According to HSE06 hybrid DFT, Si on B's site next to Si on B's site in cubic BAs (F-43m) (in its lowest form at each charge) (remark: not checked against measurements) has a formation energy relative to the unstrained crystal at -1.5% hydrostatic volume strain, defect charge 0 of 354 meV, a formation energy relative to the unstrained crystal at +1.5% hydrostatic volume strain, defect charge 0 of -345 meV, a formation energy relative to the unstrained crystal at -2% biaxial strain in the (001) plane, most stable orientation, defect charge 0 of 535 meV, a formation energy relative to the unstrained crystal at +2% biaxial strain in the (001) plane, most stable orientation, defect charge 0 of -792 meV, a strain-induced shift in formation energy for the lowest-energy defect orientation, uniaxial stress along [110], -1% strain, q = 0 of 73 meV and a strain-induced shift in formation energy for the lowest-energy defect orientation, uniaxial stress along [110], +1% strain, q = 0 of -203 meV.
According to r2SCAN meta-GGA, Ag replacing Nb (AgNb) in NbSi₂ (No. 180) (rich limits set by the pure elements or spontaneous vacancies, ignoring other compounds) (remark: not checked against measurements) has an Ag impurity formation energy in the Nb-rich limit, referenced to bulk Ag of 4.10 eV and an Ag impurity formation energy in the Si-rich limit, referenced to bulk Ag of 2.49 eV.
At the ωB97M(2) with measured sublimation enthalpies and rev-vdW-DF2's formation energy of the solid level, the reaction TiI4(g) + 1/2 Si2Cl6(g) + 7/2 H2(g) → TiSi(s) + 3 HCl(g) + 4 HI(g) (remark: the same calculation in ωB97M-V missed its lab check) shows an enthalpy of reaction at 298 K of 4.70 eV.
At the DD-PBE0 on HSE06 geometries level, Sc replacing Hf (ScHf) in HfO₂ (No. 29) (charge +1, spin 1, about C1 symmetry, nucleus: Hf with 7 O at 2.02 to 2.25 Å, 2.25 Å from the atom with the most spin) (remark: a lower, rearranged state exists; the electron may be partly the host's own) shows a Voronoi atomic spin population ρ of -0.012 electrons.